First-principles data

We ran r²SCAN+rVV10 on Na at the Al position in Al4Sb3As [P-43m] (an ordered alloy) and found that its Bader charge of the Na atom in charge state -1 is 0.78 e and its Bader charge of the Na atom in charge state -2 is 0.78 e.